Crystal	Case	Functional	Remark	Result
shorted capacitor of tetragonal (P42/nmc) HfO2 (100) between O-ended IrO2(100) electrodes	8 cation planes thick, clamped to the polar phase's lattice, pseudocubic indices, fourfold axis in the plane along the polar phase's long axis, rutile IrO2 strained to fit the film, abrupt single-domain model, at the wider of its two interfaces	r2SCAN+rVV10	not checked against measurements; the electrode is strained by up to 5.1%; the film didn't stay uniform, so its phase and any polarization are only the starting ones; an electrode reconstructed; the film reconstructed here	areal density of contacts from the film's O to the electrode's Ir 7.6 per nm²; shortest length of contacts from the film's O to the electrode's Ir 1.95 Å; mean length of contacts from the film's O to the electrode's Ir 1.99 Å; areal density of contacts from the film's Hf to the electrode's O 10.2 per nm²; shortest length of contacts from the film's Hf to the electrode's O 2.04 Å; mean length of contacts from the film's Hf to the electrode's O 2.26 Å
(001)-oriented tetragonal PbZr<sub>0.5</sub>Ti<sub>0.5</sub>O<sub>3</sub> film (P4mm) sandwiched between shorted oxygen-terminated IrO<sub>2</sub>(101) electrodes	11 cation planes thick, ending in (Zr,Ti)O2, ordered alloy, rutile IrO2 strained to fit the film, abrupt single-domain model, at the interface that the polarization points toward	r2SCAN+rVV10	not checked against measurements; the electrode is strained by up to 5.9%; an electrode reconstructed; the film reconstructed here	areal density of contacts from the film's O to the electrode's Ir 6.3 per nm²; shortest length of contacts from the film's O to the electrode's Ir 2.09 Å; mean length of contacts from the film's O to the electrode's Ir 2.14 Å; areal density of contacts from the film's Pb to the electrode's O 1.0 per nm²; shortest length of contacts from the film's Pb to the electrode's O 2.37 Å; mean length of contacts from the film's Pb to the electrode's O 2.37 Å